Calculated properties

In2AlGaSb3As in Amm2 by DFT (LDA) → elastic Debye temperature 243.4 K
In3GaSbAs3 in #6 by PET-OMAD-S (machine-learned potential) → elastic Debye temperature 223.7 K
MgZnSn2O6 in #146 by DFT (LDA) → elastic Debye temperature 495.6 K
WSnO4 in #123 by DFT (PBE) → elastic Debye temperature 500.9 K
Ga2Al4PAs5 in #8 by MACE-MPA-0 (machine-learned potential) → elastic Debye temperature 347.2 K
wurtzite AlP in #186 by DFT (PBE) → elastic Debye temperature 535.3 K; vs experiment: AlP (F-43m): Debye temperature 687 K (300 K)
FeCo3 in #221 by DFT (r2SCAN) → elastic Debye temperature 421.4 K
Ga4P3Sb in #38 by SevenNet-l3i5 (machine-learned potential) → elastic Debye temperature 319.0 K